## SrC₂N₂Se₂ in C2/c
DFT-r2SCAN results
remark: doubtful
direction-averaged hole mass m_h (harmonic mean): 1.851 m_0

## Ir₄P₄TeSe₃ in R3
mBEEF results
direction-averaged hole mass m_h (harmonic mean): 0.551 m_0

## Al4P2AsSb in Pmm2
DFT-r2SCAN results
direction-averaged hole mass m_h (harmonic mean): 0.367 m_0
Γ-point frequency of the computational cell's topmost phonon branch: 403.8 cm^-1

## Na₂SrPbBr₆ in R3
DFT-r2SCAN results
remark: doubtful
direction-averaged hole mass m_h (harmonic mean): 2.412 m_0